## mono-H-terminated Ge(110), one H per top-layer Ge, etch step (*Ge)(*GeH)2GeI + I2(g) → (*Ge)(*GeH)GeI2 + *GeHI (I2 breaking the Ge-Ge chain bond), 1.36 nm² cell
HSE06-D3(BJ)//r2SCAN+rVV10 results
remark: not checked against measurements; a ligand bridges two atoms, which the equation doesn't show; other bonds change too
reaction energy relative to the separated reactants: 0.81 eV

## bimolecular surface step Co(tmeda)Cl2* + Al* → Co(tmeda)Cl* + AlCl* on Co(0001), tmeda: tetramethylethylenediamine
optB88-vdW//rev-vdW-DF2 results
remark: this method puts whole depositions too far uphill; a bond is so stretched that an adsorbate may be little more than its pieces; a pose with a barely broken bond is lower
reaction energy for separately adsorbed reactants and products: -0.53 eV

## reaction SiHCl3* → SiHCl2* + Cl* on Si-terminated CoSi2(111) precovered with 9.0 Cl per nm², 1.12 nm² cell
rev-vdW-DF2 results
remark: not checked against measurements; the surface itself rearranges; the layer rearranges into a higher form than its reference, and a lower one may exist; may include a further rebuilding of the surface
reaction energy for separately adsorbed reactants and products: 1.71 eV

## adsorbed SiCH3 + adsorbed H → adsorbed CH4 + adsorbed Si over Pt(111)
rev-vdW-DF2 results
remark: not checked against measurements
reaction energy for separately adsorbed reactants and products: 0.80 eV

## amorphous SiOₓ with x = 1.5 (modelled as Si44O66), reaction Si-O + NH3 → Si-NH2 + H-O of one molecule with one Si-O bond, at one 1.62 Å bond picked as typical, with the attacked Si bonded to 3 O and 1 Si, and the leaving O to 2 Si at an angle of 150° to the bond
r2SCAN+rVV10 results
remark: this method missed its lab check on reaction energies; the glass is a bond-switching model; other bonds change too
net reaction energy E_rxn (reference: molecule in vacuum and empty glass matrix, negative values favorable): 1.14 eV

## the reaction CCHCHCHCO* → CHCHCHC* + CO* on Ir(100)
rev-vdW-DF2 results
remark: not checked against measurements
reaction energy for separately adsorbed reactants and products: -1.02 eV

## (2×1)-reconstructed Si0.5Ge0.5(100) surface with each dimer atom terminated by one hydrogen atom, etch step (*Si)Si(OH)3 + H2O(g) → *SiH + Si(OH)4(g) (H2O breaking the last Si-Si back bond; once the site has reacted with 2 H2O), at the Si that starts bonded to O at 1.63, O at 1.64, O at 1.64 and Si at 2.35 Å, whose 2.35 Å bond breaks, 1.22 nm² cell
r2SCAN+rVV10 results
remark: not checked against measurements; may include the relief of strain in an etched pit; one random arrangement of the alloy
ΣE(isolated products) − ΣE(isolated reactants): -1.04 eV
reaction energy from separated reactants to adsorbed products: -1.52 eV
desorption energy of the gas-phase product: 0.48 eV

## otherwise H-capped (2×2) InN(0001) bearing adatoms of nitrogen, reaction Cl* + H* → HCl(g) (recombinative desorption) at an adatom and the nearest rest atom (N-H and In-Cl), 1.30 nm² cell
RPBE//r2SCAN+rVV10 results
remark: not checked against measurements; a structure isn't fully relaxed
ΔE to the non-interacting products (reaction energy): 3.48 eV

## amorphous-phase SrTiO3, reaction Sr-O + HCl → Sr-Cl + H-O of one molecule with one Sr-O bond, at one 2.48 Å bond picked for a low transition state, with the attacked Sr bonded to 7 O, and the leaving O to 1 Ti and 3 Sr at angles of 96°, 98° and 156° to the bond
r2SCAN on r2SCAN+rVV10 geometries results
remark: the same calculation in r2SCAN+rVV10 missed its lab check on reaction energies; a learned potential made the glass; other bonds change too; the search is unsure in glasses with a metal; the molecule falls apart with no barrier; the attacked bond doesn't fully break
net reaction energy E_rxn (reference: molecule in vacuum and empty glass matrix, negative values favorable): -1.56 eV

## H2* → 2 H* on Al/Ni-terminated NiAl(110) with 7.5 I atoms per nm² preadsorbed, 0.94 nm² cell
rev-vdW-DF2 results
remark: not checked against measurements
reaction energy for separately adsorbed reactants and products: 0.05 eV

## step MoCl4* + SiCl3* → MoCl3* + SiCl4* on the Mo/Si-terminated (110) facet of tetragonal MoSi2
RPBE//rev-vdW-DF2 results
remark: this method puts whole depositions too far uphill
reaction energy for separately adsorbed reactants and products: 0.70 eV

## reaction Al(N(CH3)2)(iPr-amd)* → Al(iPr-amd)* + N(CH3)2* on Al/Cu-terminated η2-CuAl(001) (axes b < c < a), iPr-amd: N,N'-diisopropylacetamidinate
rev-vdW-DF2 results
remark: this method puts whole depositions too far uphill
reaction energy for separately adsorbed reactants and products: 0.46 eV

## elementary step cyclo[CH2CH2CH2CH2CH2CH2CH2CH2]* → cyclo[CH2CH2CH2CH2CH2CH2CH2CH]* + H* on the Rh(100) surface
rev-vdW-DF2 results
remark: not checked against measurements
reaction energy for separately adsorbed reactants and products: -0.03 eV

## elementary step *CH3CH(CH3)NCHCHNC(CH3)CH3 → *CH3CH(CH3)NCHCHNC(CH2)CH3 + *H on the Ni/Si-terminated (010) facet of NiSi in the cell setting with b < a < c
r2SCAN+rVV10//rev-vdW-DF2 results
remark: not checked against measurements
reaction energy for separately adsorbed reactants and products: -0.39 eV

## chlorine-covered germanium (001) 2×1 surface, reaction SiH3(g) + Cl* → SiH3Cl(g) (abstraction by a radical) at a surface Sn atom next to Ge, 2.56 nm² cell
HSE06-D3(BJ)//r2SCAN+rVV10 with a ωB97M-V cluster correction results
remark: not checked against measurements
energy change on going from the separated reactants to the separated products: -1.36 eV
reaction energy from separated reactants to adsorbed products, before desorption: -1.70 eV
product desorption energy: 0.33 eV

## a-SiO2 carrying 1.4 free OH nm⁻², ligand transfer O* + TaF5 → O-TaF4* + F*, which hands F to a top Si atom (originally bonded to 4 O), 1.45 nm² cell
rev-vdW-DF2//r2SCAN+rVV10 results
remark: not checked against measurements; one patch of a glass that a learned potential made; other bonds change too; the site is in a strained three-membered ring; the surface is metastable, as it has a lower form
reaction energy relative to the separated reactants: -1.92 eV

## otherwise uncovered (110) GaAs at a lateral lattice strain of +1.5%, reaction H* + H* → H2(g) (recombinative desorption) at two bonded surface atoms (Ga-H and As-H), 1.39 nm² cell
r2SCAN+rVV10 results
remark: not checked against measurements
ΔE to the non-interacting products (reaction energy): 0.19 eV
reaction energy to the adsorbed products, before desorption: 0.11 eV
product desorption energy: 0.08 eV

## amorphous-phase GeS2, reaction S-S + NH3 → S-NH2 + H-S of one molecule with one S-S bond, at one 2.05 Å bond picked for a low transition state and for a low product, with the attacked S bonded to 1 S and 1 Ge, and the leaving S to 1 S and 1 Ge at an angle of 104° to the bond
r2SCAN on r2SCAN+rVV10 geometries results
remark: the same calculation in r2SCAN+rVV10 missed its lab check on reaction energies; a learned potential made the glass; other bonds change too
net reaction energy E_rxn (reference: molecule in vacuum and empty glass matrix, negative values favorable): -0.22 eV

## the reaction TaCp2N* → TaCp2* + N* on N-terminated ε-TaN(10-11)
r2SCAN+rVV10//rev-vdW-DF2 results
remark: this method puts whole depositions too far uphill; an adsorbate's ring lies on the surface, and has nearly left its metal
reaction energy for separately adsorbed reactants and products: 0.12 eV

## reaction Ru(dmbd)(CO)* → Ru(dmbd)* + CO* on Al/Ru-terminated RuAl(110), dmbd: 2,3-dimethylbutadiene
r2SCAN+rVV10//rev-vdW-DF2 results
remark: this method puts whole depositions too far uphill; the slab's lower magnetic state isn't used
reaction energy for separately adsorbed reactants and products: 0.01 eV

## dissociation of adsorbed SiCl3N(CH3)2 into SiCl2N(CH3)2* and Cl* on Si-terminated Mo5Si3(110)
r2SCAN+rVV10//rev-vdW-DF2 results
remark: not checked against measurements
reaction energy for separately adsorbed reactants and products: -1.61 eV

## reaction Al(CH3)3* → Al(CH3)2* + CH3* on Al-terminated θ-CuAl2(001) precovered with 1.1 iPr-amd per nm², 1.83 nm² cell, iPr-amd: N,N'-diisopropylacetamidinate
RPBE//rev-vdW-DF2 results
remark: this method puts whole depositions too far uphill
reaction energy for separately adsorbed reactants and products: -0.38 eV

## a-Si2N2O with coverages of 1.7 nm⁻² for NH2, 3.4 nm⁻² for OH and 3.4 nm⁻² for NH, etch step (*NH)(*O)SiF2 + HF(g) + HF(g) → (*NH)SiF3 + *OH + HF(g) (HF breaking the Si-O back bond, with a second HF as the proton's relay; once the site has reacted with 1 HF), at the Si that starts bonded to F at 1.58, F at 1.60, O at 1.62 and N at 1.68 Å, whose 1.62 Å bond breaks, 1.18 nm² cell
r2SCAN+rVV10 results
remark: not checked against measurements; one patch of a glass that a learned potential made; one site of one small amorphous model; the surface is metastable, as it has a lower form
E(separated products) − E(separated reactants) at the best site found: -0.74 eV

## amorphous-phase Zr2Al2O7, reaction Zr-O + H2 → Zr-H + H-O of one molecule with one Zr-O bond, at one 2.21 Å bond picked as typical, with the attacked Zr bonded to 7 O, and the leaving O to 2 Al and 1 Zr at angles of 97° and 139° to the bond
PBE0-D3(BJ) on r2SCAN+rVV10 geometries results
remark: the same calculation in r2SCAN+rVV10 missed its lab check on reaction energies; a learned potential made the glass; other bonds change too; the search is unsure in glasses with a metal; the attacked bond doesn't fully break
net reaction energy E_rxn (reference: molecule in vacuum and empty glass matrix, negative values favorable): 1.84 eV